Computed values

When Li2MgSiS4 (No. 40) is calculated with GGA-PBEsol, the formation energy is -1.0 eV/atom.

When Nb7Si (No. 139) is calculated with GGA-PBEsol, the formation energy is -0.1 eV/atom.

When Cd3Hg3S2Te4 (P3m1) is calculated with PET-OMat-S (machine-learned potential), the formation energy is -0.3 eV/atom.

When TaMo3Se6Te2 (P-6m2) is calculated with r2SCAN+D3(BJ) (remark: doubtful: it includes the strain energy of another functional's geometry), the formation energy is -0.6 eV/atom.

When K7Ag5Sb4O16 (P2) is calculated with SevenNet-l3i5 (machine-learned potential), the formation energy is -1.2 eV/atom.

When Al2GaB2P5 (No. 160) is calculated with r2SCAN+D3(BJ), the formation energy is -0.3 eV/atom.

We ran GGA-PBEsol on CoNbTa (No. 125) and found that its formation energy is -0.2 eV/atom.

We ran rMS-RPBEl on InZnSbSe (No. 160) and found that its formation energy is -0.2 eV/atom.

We ran SevenNet-l3i5 (machine-learned potential) on Ni2LuMgP2 (No. 164) and found that its formation energy is -0.9 eV/atom.

We ran r²SCAN on LaMoO4 (I41/a) and found that its formation energy is -2.9 eV/atom.

When ordered Cu2SiTe0.5Se2.5 (No. 8) is calculated with HSE, the formation energy is -0.4 eV/atom.

When In2V3Ta3 (No. 107) is calculated with HSE, the formation energy is 0.0 eV/atom.